AlGa8Zn5 [I-4] / DFT-r2SCAN / width of the photon-energy range with hyperbolic dispersion: 0.00 eV / average interband dielectric loss factor ε″ over the 800–2500 nm band: 107
CaIn2Pd [Cmcm] / DFT-r2SCAN / width of the photon-energy range with hyperbolic dispersion: 0.00 eV / average interband dielectric loss factor ε″ over the 800–2500 nm band: 28
AuGa4PtSr2 [Amm2] / DFT-r2SCAN / width of the photon-energy range with hyperbolic dispersion: 0.00 eV / average interband dielectric loss factor ε″ over the 800–2500 nm band: 33
Ca3PdSn5 [P-62m] / DFT-r2SCAN / width of the photon-energy range with hyperbolic dispersion: 0.00 eV / average interband dielectric loss factor ε″ over the 800–2500 nm band: 28
Ba2Ga3Pt [Fmmm] / DFT-r2SCAN / width of the photon-energy range with hyperbolic dispersion: 0.00 eV / average interband dielectric loss factor ε″ over the 800–2500 nm band: 29
B2Co3Zr [R-3m] / DFT-r2SCAN / width of the photon-energy range with hyperbolic dispersion: 0.00 eV / average interband dielectric loss factor ε″ over the 800–2500 nm band: 39
Co2Zn [I4/mmm] / DFT-r2SCAN / width of the photon-energy range with hyperbolic dispersion: 0.00 eV / average interband dielectric loss factor ε″ over the 800–2500 nm band: 26
La3Pd4Zn4 [C2/m] / DFT-r2SCAN / width of the photon-energy range with hyperbolic dispersion: 0.00 eV / average interband dielectric loss factor ε″ over the 800–2500 nm band: 42
CuSc2 [Pnma] / DFT-r2SCAN / width of the photon-energy range with hyperbolic dispersion: 0.00 eV / average interband dielectric loss factor ε″ over the 800–2500 nm band: 32
IrZnZr4 [I422] / DFT-r2SCAN / width of the photon-energy range with hyperbolic dispersion: 0.00 eV / average interband dielectric loss factor ε″ over the 800–2500 nm band: 64
Ba2Mg [P4/mmm] / DFT-r2SCAN / width of the photon-energy range with hyperbolic dispersion: 0.00 eV / average interband dielectric loss factor ε″ over the 800–2500 nm band: 25
IrNb8 [I4/mmm] / DFT-r2SCAN / width of the photon-energy range with hyperbolic dispersion: 0.00 eV / average interband dielectric loss factor ε″ over the 800–2500 nm band: 60
Rh2ScZn [P4/mmm] / DFT-r2SCAN / width of the photon-energy range with hyperbolic dispersion: 0.00 eV / average interband dielectric loss factor ε″ over the 800–2500 nm band: 28
AuNiY [C2/m] / DFT-r2SCAN / width of the photon-energy range with hyperbolic dispersion: 0.00 eV / average interband dielectric loss factor ε″ over the 800–2500 nm band: 32
AlAuPt2 [P4/mmm] / DFT-r2SCAN / width of the photon-energy range with hyperbolic dispersion: 0.00 eV / average interband dielectric loss factor ε″ over the 800–2500 nm band: 22
Cu2HfZn2 [Pmmn] / DFT-r2SCAN / width of the photon-energy range with hyperbolic dispersion: 0.00 eV / average interband dielectric loss factor ε″ over the 800–2500 nm band: 37
AuSn2P [R-3m] / DFT-r2SCAN / width of the photon-energy range with hyperbolic dispersion: 0.00 eV / average interband dielectric loss factor ε″ over the 800–2500 nm band: 61
Mg2YZn [Cmcm] / DFT-r2SCAN / width of the photon-energy range with hyperbolic dispersion: 0.00 eV / average interband dielectric loss factor ε″ over the 800–2500 nm band: 51
In4Pd3Pt2 [C2/m] / DFT-r2SCAN / width of the photon-energy range with hyperbolic dispersion: 0.00 eV / average interband dielectric loss factor ε″ over the 800–2500 nm band: 25
Al6TiZn [P4/mmm] / DFT-r2SCAN / width of the photon-energy range with hyperbolic dispersion: 0.00 eV / average interband dielectric loss factor ε″ over the 800–2500 nm band: 70
CaIr2LaMg4 [Amm2] / DFT-r2SCAN / width of the photon-energy range with hyperbolic dispersion: 0.00 eV / average interband dielectric loss factor ε″ over the 800–2500 nm band: 34
Sr3Ir2Ge3 [Cmcm] / DFT-r2SCAN / width of the photon-energy range with hyperbolic dispersion: 0.00 eV / average interband dielectric loss factor ε″ over the 800–2500 nm band: 27
AuBaGe2In [I4mm] / DFT-r2SCAN / width of the photon-energy range with hyperbolic dispersion: 0.51 eV / average interband dielectric loss factor ε″ over the 800–2500 nm band: 28
AuPtSn4 [P4/mmm] / DFT-r2SCAN / width of the photon-energy range with hyperbolic dispersion: 0.00 eV / average interband dielectric loss factor ε″ over the 800–2500 nm band: 37
Ag2GaMg6 [Immm] / DFT-r2SCAN / width of the photon-energy range with hyperbolic dispersion: 0.00 eV / average interband dielectric loss factor ε″ over the 800–2500 nm band: 74
Pd3BiSb2 [Cmcm] / DFT-r2SCAN / width of the photon-energy range with hyperbolic dispersion: 0.00 eV / average interband dielectric loss factor ε″ over the 800–2500 nm band: 49
CaCuAg2Al2 [Cmmm] / DFT-r2SCAN / width of the photon-energy range with hyperbolic dispersion: 0.00 eV / average interband dielectric loss factor ε″ over the 800–2500 nm band: 35
PrNi2Si2 [I4/mmm] / DFT-r2SCAN / width of the photon-energy range with hyperbolic dispersion: 0.00 eV / average interband dielectric loss factor ε″ over the 800–2500 nm band: 24
V2W3Mo3 [Immm] / DFT-r2SCAN / width of the photon-energy range with hyperbolic dispersion: 0.00 eV / average interband dielectric loss factor ε″ over the 800–2500 nm band: 39
Hf6RhSb2 [P-62m] / DFT-r2SCAN / width of the photon-energy range with hyperbolic dispersion: 0.00 eV / average interband dielectric loss factor ε″ over the 800–2500 nm band: 30
Cu2Pt8Sb [C2/m] / DFT-r2SCAN / width of the photon-energy range with hyperbolic dispersion: 0.00 eV / average interband dielectric loss factor ε″ over the 800–2500 nm band: 68
AgIn6Sn2 [C2/m] / DFT-r2SCAN / width of the photon-energy range with hyperbolic dispersion: 0.00 eV / average interband dielectric loss factor ε″ over the 800–2500 nm band: 80